{"compound": "V4MoIr5 (101)", "space_group": "P4/mmm, no. 123", "system": "10.8 Å slab", "method": "DFT (PBEsol)", "density of states within about 0.2 eV of the Fermi level [states/eV per atom]": 0.939}
{"compound": "Ti4TaNb3Ru8", "space_group": "R-3m, no. 166", "method": "hybrid DFT (HSE06)", "density of states within about 0.4 eV of the Fermi level [states/eV per atom]": 0.702}